According to DFT-PBEsol, the neutral Al self-interstitial (Al(i)) in CaCuAl (space group I4/mmm) (30-atom supercell, elemental reference states) has a formation enthalpy of 0.8 eV.
According to rVV10, an atomically thin sheet of ZrTeS4 (space group P2/m) (1 monolayer) (remark: doubtful) has an electron effective mass of 0.23 m₀.
At the SevenNet-0 (machine-learned potential) level, Sr2Ti2AsSbOF2 (space group I4mm) shows a softest optical mode frequency at q = 0 (negative if unstable) of 68.87 cm⁻¹.
According to DFT-PBEsol, the (11-20) NiAl6 surface (space group R-3) (11.0-Å-thick slab) has an electronic density of states near the Fermi level (within about 0.2 eV) of 0.372 states/eV per atom.
According to DFT-HSE06, neutral Cu on the Ni site (Cu(Ni)) in NiAu4Cu3 (space group Pmmm) (32-atom supercell, elemental reference states) (remark: doubtful: it includes the strain energy of another functional's geometry) has a formation enthalpy of -0.6 eV.
According to HSEsol, neutral Ir on the Ti site (Ir(Ti)) in Ti3Ir2Zn3 (space group P-62m) (cell size N_atoms = 24) has an electronic density of states near the Fermi level (within about 0.4 eV) of 0.409 states/eV per atom.
According to DFT-PBEsol, Ag2Fe2Rh8Al3Ga (space group I4/mmm) has an electronic density of states near the Fermi level (within about 0.4 eV) of 0.607 states/eV per atom, a spin polarization P close to the Fermi level of -4.50 %, a Hill-averaged shear modulus GH of 75.66 GPa, an isotropic Young's modulus in the Voigt–Reuss–Hill (VRH) scheme of 202.5 GPa, a highest Γ-point phonon frequency of the simulation cell of 328.8 cm⁻¹ and a largest on-site spin moment of 3.204 μB.
At the r2SCAN+rVV10 level, the (010) SrTa2O6 surface (space group C2/m) (7.7-Å-thick slab) shows an ionisation energy of 6.7 eV.